orthorhombic La2In3Ga (Fmmm) by r2SCAN -> n(La 5d) per atom summed over filled states 2.0, centroid of the occupied La 5d PDOS (EF = 0) -1.56 eV, n(La 4f) per atom summed over filled states 0.1, centroid of the occupied La 4f PDOS (EF = 0) -1.26 eV, n(In 5s) per atom summed over filled states 1.0, centroid of the occupied In 5s PDOS (EF = 0) -6.10 eV
Ca2AuAl (P21/m) by r2SCAN -> n(Au 5d) per atom summed over filled states 9.8, centroid of the occupied Au 5d PDOS (EF = 0) -5.03 eV, n(Al 3p) per atom summed over filled states 3.1, centroid of the occupied Al 3p PDOS (EF = 0) -1.72 eV
rhombohedral Sc4Ir2Si (R-3m) by r2SCAN -> n(Sc 3d) per atom summed over filled states 1.9, centroid of the occupied Sc 3d PDOS (EF = 0) -2.44 eV, n(Ir 5d) per atom summed over filled states 8.1, centroid of the occupied Ir 5d PDOS (EF = 0) -3.07 eV, n(Si 3p) per atom summed over filled states 3.3, centroid of the occupied Si 3p PDOS (EF = 0) -3.21 eV
triclinic C12H20MgN2 (P-1) by r²SCAN+rVV10 -> n(N 2p) per atom summed over filled states 3.7, N 2p-band center vs. VBM (occupied states) -5.33 eV, n(H 1s) per atom summed over filled states 0.7, H 1s-band center vs. VBM (occupied states) -5.76 eV, n(C 2p) per atom summed over filled states 2.9, C 2p-band center vs. VBM (occupied states) -5.50 eV
orthorhombic ScUS3 (Cmcm) by r2SCAN -> n(Sc 3d) per atom summed over filled states 1.7, n(U 6d) per atom summed over filled states 2.1, n(U 5f) per atom summed over filled states 3.1, U 5f-band center vs. VBM (occupied states) -0.58 eV, n(S 3p) per atom summed over filled states 4.6, S 3p-band center vs. VBM (occupied states) -3.84 eV
GdOCl (P4/nmm) by r2SCAN -> n(Cl 3p) per atom summed over filled states 5.5, Cl 3p-band center vs. VBM (occupied states) -1.97 eV
tetragonal Pd6AuBi (P4/mmm) by r2SCAN -> n(Bi 6p) per atom summed over filled states 2.9, centroid of the occupied Bi 6p PDOS (EF = 0) -4.53 eV
triclinic HgBe2In2I6 (P-1) by r²SCAN+rVV10 -> n(Hg 5d) per atom summed over filled states 10, Hg 5d-band center vs. VBM (occupied states) -5.65 eV, n(In 5s) per atom summed over filled states 1.9, In 5s-band center vs. VBM (occupied states) -3.15 eV, n(In 5p) per atom summed over filled states 1.1, n(I 5p) per atom summed over filled states 5.1
orthorhombic Rb2TeSe2 (Cmc2_1) by r²SCAN+rVV10 -> n(Rb 4p) per atom summed over filled states 6.0, Rb 4p-band center vs. VBM (occupied states) -10.97 eV, n(Te 5s) per atom summed over filled states 1.8, Te 5s-band center vs. VBM (occupied states) -11.10 eV, n(Te 5p) per atom summed over filled states 4.0, Te 5p-band center vs. VBM (occupied states) -2.91 eV
tetragonal Ni5SbSe2 (I4/mmm) by r²SCAN+rVV10 -> n(Ni 3d) per atom summed over filled states 8.9, centroid of the occupied Ni 3d PDOS (EF = 0) -2.18 eV, n(Sb 5s) per atom summed over filled states 1.6, centroid of the occupied Sb 5s PDOS (EF = 0) -11.37 eV, n(Sb 5p) per atom summed over filled states 3.6, centroid of the occupied Sb 5p PDOS (EF = 0) -5.62 eV
rhombohedral ZrCo3B2 (R-3m) by r2SCAN -> n(Zr 4d) per atom summed over filled states 3.0, centroid of the occupied Zr 4d PDOS (EF = 0) -2.92 eV, n(Co 3d) per atom summed over filled states 7.8, centroid of the occupied Co 3d PDOS (EF = 0) -2.14 eV, n(B 2p) per atom summed over filled states 2.7, centroid of the occupied B 2p PDOS (EF = 0) -4.29 eV
trigonal Eu2TlIn3 (P3m1) by r2SCAN -> n(Eu 5d) per atom summed over filled states 1.6, centroid of the occupied Eu 5d PDOS (EF = 0) -2.86 eV, n(Eu 4f) per atom summed over filled states 6.9, centroid of the occupied Eu 4f PDOS (EF = 0) -0.40 eV, n(Tl 6s) per atom summed over filled states 1.2, centroid of the occupied Tl 6s PDOS (EF = 0) -7.13 eV
orthorhombic LaYCo2Ge4 (Amm2) by r2SCAN -> n(Co 3d) per atom summed over filled states 8.0, centroid of the occupied Co 3d PDOS (EF = 0) -1.62 eV, n(Ge 4s) per atom summed over filled states 1.4, centroid of the occupied Ge 4s PDOS (EF = 0) -8.91 eV, n(Ge 4p) per atom summed over filled states 2.9, centroid of the occupied Ge 4p PDOS (EF = 0) -3.23 eV
rhombohedral AgIn3 (R-3m) by r2SCAN -> n(Ag 4d) per atom summed over filled states 9.8, centroid of the occupied Ag 4d PDOS (EF = 0) -5.18 eV, n(In 5s) per atom summed over filled states 1.3, centroid of the occupied In 5s PDOS (EF = 0) -5.00 eV, n(In 5p) per atom summed over filled states 1.9, centroid of the occupied In 5p PDOS (EF = 0) -3.52 eV
tetragonal ScMgNi (I4mm) by r2SCAN -> n(Sc 3d) per atom summed over filled states 2.0, centroid of the occupied Sc 3d PDOS (EF = 0) -1.82 eV, n(Ni 3d) per atom summed over filled states 9.0, centroid of the occupied Ni 3d PDOS (EF = 0) -2.01 eV
cubic BaRhGa (P2_13) by r2SCAN -> n(Ba 5p) per atom summed over filled states 5.9, centroid of the occupied Ba 5p PDOS (EF = 0) -13.71 eV, n(Rh 4d) per atom summed over filled states 8.7, centroid of the occupied Rh 4d PDOS (EF = 0) -2.09 eV, n(Ga 4s) per atom summed over filled states 1.4, centroid of the occupied Ga 4s PDOS (EF = 0) -6.40 eV